Formula	Symmetry	Case	Theory	Remark	Result
amorphous In-Zn-O with In:Zn = 1:1	-	In atom (bonded to 6 O; 3.86 Å from the defect) at an O vacancy (charge 0; the missing O was bonded to 3 In and 1 Zn; nearest metals Zn at 1.6 Å, In at 2.0 Å, In at 2.0 Å, In at 2.9 Å and In at 3.1 Å)	LAK on r2SCAN geometries	such values missed their lab check, which had only other elements; a learned potential made the glass	C_Q(¹¹⁵In) 229 MHz
fluorinated wurtzite ZnO(10-10), with 11.9 F per nm²	-	O atom (bonded to Mo, and to Zn of the surface; one of 2 alike) of intact adsorbed MoO2Cl2, coverage 0.75 per nm²	r2SCAN ΔSCF on r2SCAN+rVV10 geometries	not checked against measurements; the surface is metastable, as it has a lower form; partly dissociated, with a bond stretched by over 18%; at best metastable, as a reacted form is lower; a bond of the surface opens	EB(O 1s) − EB(O 1s, O bonded to Mo in MoO2Cl2 gas) -0.84 eV; O 1s BE shift, initial-state part (reference: O bonded to Mo in gas-phase MoO2Cl2) 0.69 eV; final-state relaxation contribution to the O 1s chemical shift from oxygen bonded to molybdenum in the free MoO2Cl2 molecule -1.53 eV
SiH3Cl adsorbed on Si-terminated IrSi(011) (axes b < a < c) precovered with 7.6 Si per nm²	-	1.57 nm² cell	RPBE//rev-vdW-DF2	the same calculation in rev-vdW-DF2 missed its lab check on clean surfaces; an adsorbed state may be short-lived	E_ads − E_ads(clean surface), positive if weaker 0.02 eV
hydroxylated m-ZrO2(001) (7.5 bridging OH/nm²) after adsorption of 5.6 HCl/nm²	-	1.07 nm^2 surface supercell	RPBE//r2SCAN+rVV10	a rebuilt layer, which a real surface needn't reach	ΔV_vac relative to the unmodified surface, referenced to the bulk-like potential in the slab interior 1.71 eV
ordered GeSe0.25S0.75	#2	oxygen incorporated on the sulfur sublattice (OS), ordered compound, not a random alloy, Wyckoff site 2i, 3 × Ge at d_avg = 2.43 Å	r2SCAN+rVV10 with HSE06 band edges	unreliable, as a larger cell changes the relaxation energy greatly	relaxation energy E_rel (hole capture, initial charge -2) 0.41 eV; ⟨ħω⟩ (h⁺ capture, initial q = -2) 18 meV
Ir(cyclo[CH2CH2CHCHCH2CHCHCH])(cyclopentadienyl) adsorbed on Ir(100)	-	-	RPBE//rev-vdW-DF2	the same calculation in rev-vdW-DF2 missed its lab check; an adsorbate's ring lies on the surface, and has nearly left its metal	formation energy (reference species: Ir(s), CH4(g), H2(g)) 14.97 eV
Pca2₁ HfO2 with Mg on 3.12% and Nb on 6.25% of the cation sites	-	stress-free, single Hf29Nb2MgO64 special quasirandom structure, collective polarization reversal through the nonpolar tetragonal intermediate	r2SCAN meta-GGA	not checked against measurements	E_reversed − E_initial (dopants fixed in place) -1.2 meV per formula unit; switched charge density along c divided by two (Ps) 51.9 μC cm⁻²
(10-11) twin boundary of WC-structure TaN doped with Cu on an interstitial site	-	one solute per 0.90 nm² of boundary area	RPBE	not checked against measurements	Rice-Wang change in work of separation per solute atom, solute at its most stable site on either fracture surface (negative if embrittling) -4.31 eV
As2Se3 with an amorphous structure	-	one CO2 molecule, at one cell's bottleneck, in a ring of 9 As and 8 Se atoms, centred 2.72 Å from the nearest atom of the undisturbed glass, closest contact O to As 2.80 Å, at the transition state	r2SCAN+rVV10	a learned potential made the glass; a lower path may be missing	7th highest harmonic normal-mode frequency of the gas species with the glass network fixed 160 cm^-1; 8th highest harmonic normal-mode frequency of the gas species with the glass network fixed 130 cm^-1
gas-phase silylation reaction W(CH3)6 + Si2H6 → W(SiH3)(CH3)5 + SiH3CH3	-	-	transition-state theory with Eckart tunneling on ωB97M-V//ωB97X-D3(BJ)	not checked against measurements; part of the path wasn't followed, so the barrier may be higher	log10 per-collision reaction probability (HPL, 100 °C) -24.8; log10 per-collision reaction probability (HPL, 200 °C) -21.3; log10 per-collision reaction probability (HPL, 300 °C) -18.9; log10 per-collision reaction probability (HPL, 400 °C) -17.3
molybdenum	#229	S-F pair (S on the Mo site, F displaced off-centre within a vacant Mo site), supercell of 108 sites, pair distance 2.67 Å, ideal sites 2.73 Å apart, no shared host neighbours, F with 4 neighbouring Mo	r2SCAN meta-GGA	this method missed its lab check on indium's pairs in Cu and Ag; may include binding to the vacancy beside F	pair binding energy (positive when binding is favorable) 1.281 eV
P21/c monoclinic phase of HfO2 with Ti dopants occupying 6.25% of cation sites	-	epitaxially strained to the (001) plane of the polar phase at 0% biaxial strain, in its own lowest-energy orientation, single Hf30Ti2O64 SQS	r2SCAN+rVV10	not checked against measurements	total energy difference with respect to the Pca2_1 ferroelectric film -42.0 meV per formula unit
a 3-atom Sn cluster on α-cristobalite SiO2(101) with 2.4 OSiMe3 and 2.4 OH per nm²	-	lowest form found, unreacted with the surface	rev-vdW-DF2	the same calculation in r2SCAN+rVV10 missed its lab check; may include a change of the surface itself; an atom lies within the surface; the program warned about an electronic state	average binding energy per atom of the supported cluster, free-atom reference (positive = bound) 2.02 eV
HfN	Fm-3m	free-standing 0.9 nm thick (100) film, 4 atomic layers, 300 K, current along [001]	PBEsol on rescaled r2SCAN geometries	not checked against measurements	width-normalized ballistic conductance 11.4 G₀/nm; area-normalized ballistic conductance 0.986 ×10¹⁵ S/m²; ballistic conductance per unit area normalised by its bulk value 0.915; CRTA conductivity divided by the bulk value at identical τ 0.739
copper dialuminide	#140	scandium incorporated on the aluminum sublattice (ScAl), chemical potentials bounded by the elemental phases or spontaneous vacancy formation, competing compounds not considered	RPBE on r2SCAN geometries	not checked against measurements	heat of solution of bulk scandium at the Cu-rich limit -0.94 eV; heat of solution of bulk scandium at the Al-rich limit -0.71 eV
clean AlAs(001) with the β form of the centred (4×4) reconstruction	-	reaction Al(CH3)3(g) → Al(CH3)2* + CH3* (dissociative adsorption) at the two atoms of one dimer (bare As and bare As), middle dimer of its block, 1.28 nm² cell	transition-state theory on HSE06-D3(BJ)//r2SCAN+rVV10	r2SCAN+rVV10 missed its lab check on barriers	log10 reaction rate (s⁻¹ per free site, from the gas, 1 Torr, 400 °C) -4.0; log10 reaction rate (s⁻¹ per free site, from the gas, 1 Torr, 550 °C) -3.1; log10 reaction rate (s⁻¹ per free site, from the gas, 1 Torr, 700 °C) -2.4; base-10 log of the elementary-step rate constant, in s⁻¹, from the adsorbed initial state at 400 °C 1.4; base-10 log of the elementary-step rate constant, in s⁻¹, from the adsorbed initial state at 550 °C 3.3; base-10 log of the elementary-step rate constant, in s⁻¹, from the adsorbed initial state at 700 °C 4.6